Computed values

1. GePd6Si2 (space group #143), neutral Si vacancy defect (VSi) (site 1 of 2), 27-atom cell, from the pure elements: PBE energy of formation 2.56 eV
2. BrINi (space group #160), neutral H in an interstitial position (H(i)), 24-atom cell, from the pure elements: PBE+D3(BJ) energy of formation 0.59 eV
3. Bi3Te2Se (space group P3m1), neutral Bi vacancy (site 4 of 6), 36-atom cell, from the pure elements: MACE-MPA-0+D3(BJ) (machine-learned potential) energy of formation 1.49 eV
4. BiIn2SbTe6, neutral In-on-Te antisite defect (InTe) (next to 2 Bi and 1 In) in a sheet, 20-atom cell, from the pure elements: PBE energy of formation 1.14 eV
5. Li4AgF5 (space group C2/m), neutral Li vacancy (6-fold site), 30-atom cell, from the pure elements: PBE (remark: doubtful: it includes the strain energy of another functional's geometry) energy of formation 4.76 eV
6. L12 Pd3Pt, neutral Pd-on-Pt antisite defect (PdPt), 32-atom cell, Pd-rich: rSCAN (remark: doubtful: it includes the strain energy of another functional's geometry) energy of formation 0.02 eV
7. SbScSeTe2, neutral Se-on-Sb antisite defect (SeSb) in a sheet, 35-atom cell, from the pure elements: PBEsol energy of formation 1.48 eV
8. Co3Ni2Si10 (space group #12), neutral Si vacancy defect (VSi) (site 2 of 5), 45-atom cell, from the pure elements: r²SCAN energy of formation 2.14 eV